A sheet of Bi2BrI3Cl2 was studied in MS2 (remark: doubtful), where its electron affinity equals 3.98 eV. The (11-20) face of Bi2Te3-type In2Te3 (thickness t = 4.3 Å) was studied in DFT-PBEsol, where its ionization potential equals 5.33 eV. The (11-20) face of Al2Ni (space group P-3m1, #164) (thickness t = 5.6 Å) was studied in DFT-PBEsol, where its work function equals 4.40 eV. The (110) face of KTl2Bi (space group Fm-3m, #225) (thickness t = 11.5 Å) was studied in PBE+D3 (remark: doubtful: it includes the strain energy of another functional's geometry), where its surface energy equals 0.38 J/m². The (11-20) face of CdSiCTe (space group R3m, #160) (thickness t = 5.8 Å) was studied in PET-OMat-S (machine-learned potential), where its surface energy equals 0.41 J/m². Within PET-OMat-S (machine-learned potential), TiNbGe2Si2 (space group C2) is found to have a volume of 15.4 Å³ per atom. Neutral H_i in In4GaP2As3 (space group Cm, #8) (30-atom supercell) was studied in DFT-PBE (remark: doubtful), where its net spin moment of the cell equals 0.375 μB and its largest spin moment on one atom equals 0.060 μB. The (001) face of epsilon-CoSi (thickness t = 4.4 Å) was studied in DFT-PBEsol (remark: doubtful: it includes the strain energy of another functional's geometry), where its surface energy equals 2.21 J/m².